Calculated properties

RbBiF4 in P4/mmm was studied in PBE, where its theoretical density equals 5.62 g/cm^3, its E_compound − E_competing phases equals 9 meV/atom and its E_coh equals 3.88 eV atom⁻¹. When RbBiF4 (Fm-3m) is measured, the density is 6.3 g/cm³.
K2PtS in Cmcm, #63 was studied in r2SCAN, where its E_f equals -0.9 eV atom⁻¹.
MgTiTe2 in P-3m1, #164 was studied in r2SCAN (remark: the magnetic order is undecided), where its net spin moment equals 0.0 Bohr magnetons per atom.
Within PBE, λ-NdBO3 is found to have a B0 of 110 GPa.
Within r2SCAN+U+rVV10, BaMn2O4 in P21/m, #11 is found to have an E_f of -2.4 eV atom⁻¹.
Within HSE06, Li7Mg4Bi5 in I-4 is found to have a theoretical VBM–CBM gap of 1.2 eV.
Cr2AsO6 in C2/m, #12 was studied in r2SCAN, where its largest atomic magnetic moment equals 2.08 μB, its net magnetization equals 0.00 T and its ferromagnetic stabilization energy relative to the lowest competing magnetic order equals -9.1 meV per magnetic atom.
RbAuS2 in P4/mbm, #127 was studied in r2SCAN, where its theoretical density equals 5.36 g/cm^3, its E_compound − E_competing phases equals -19 meV/atom and its E_coh equals 3.23 eV atom⁻¹.
Within r2SCAN, RuPdSb6 in C2/m, #12 is found to have an E_f of -0.3 eV atom⁻¹.
Within r2SCAN, a (001)-oriented surface of NbOs2Ir in Cmcm, #63 is found to have a specific surface energy of 2.7 J m⁻².
Sr3Sc2O5Cl2 in I4/mmm was studied in r2SCAN, where its r2SCAN high-frequency relative permittivity equals 3.64.
Within r2SCAN, Cu2HgAlS4 in I-42m, #121 is found to have a theoretical density of 5.07 g/cm^3, an E_compound − E_competing phases of 27 meV/atom, an E_coh of 3.55 eV atom⁻¹ and a DOS at the Fermi level of 0.76 per eV per atom.
As2Se3 in C2/m, #12 was studied in r2SCAN+D4, where its theoretical density equals 5.27 g/cm^3 and its E_compound − E_competing phases equals 19 meV/atom. Measurements on As2Se3 (amorphous) find a density of 4.63 g/cm³.
Li2AlF5 in P-1 was studied in r2SCAN, where its E_f equals -3.5 eV atom⁻¹.
Ca2H(BH4)3 in Pm, #6 was studied in r2SCAN, where its theoretical density equals 1.21 g/cm^3, its E_compound − E_competing phases equals 58 meV/atom and its E_coh equals 3.32 eV atom⁻¹.
Within r2SCAN, Hf3Pb2C2 in P-3m1, #164 (ISPIN = 1) is found to have a volume of 19 A^3/atom.